* free-standing (100) slab of polar orthorhombic (Pca21) HfO2 with 6 cation layers, polar axis: c, adsorbed H2O: 1 per face, cell area: 25 Å²: one-shot HSE06 on r2SCAN+rVV10 orbitals and geometries (remark: the same calculation in r2SCAN+rVV10 missed its lab check) surface formation energy (mean of both faces, relative to the crystal and free H2O at 0 K) 0.4 J m-2, ΔE per adsorbed H2O with respect to the clean film (negative when adsorption is favored) -1.748 eV
* a free-standing (111) film of 3 cation layers cut from polar orthorhombic (Pca21) ZrO2, polar axis c, 1×2 cell, with 1 × (O²⁻ added on the positive face and O²⁻ taken off on the negative face) per 92 Å² cell: r2SCAN on r2SCAN+rVV10 geometries (remark: not checked against measurements) surface formation energy (mean of both faces) 1.3 J m-2, relative energy with the bulk monoclinic (P21/c) phase set to zero 650.3 meV per cation, energy of the parent bulk crystal relative to the bulk monoclinic (P21/c) phase 50.0 meV per cation, ΔE per added surface charge pair vs. the bare slab (ΔE < 0 is favorable) -0.356 eV, vacuum level difference between the polar faces (positive minus negative) 0.12 eV
* isolated slab with 12 metal-atom layers built from bulk P21/c Hf0.5Zr0.5O2 in the (101) orientation, bare, with alternating planes of hafnium and zirconium: PBEsol on r2SCAN+rVV10 geometries (remark: not checked against measurements) surface formation energy (mean of both faces) 1.7 J m-2, relative energy with the bulk monoclinic (P21/c) phase set to zero 359.0 meV per cation, size of the vacuum-level shift from one face to the other 0.01 eV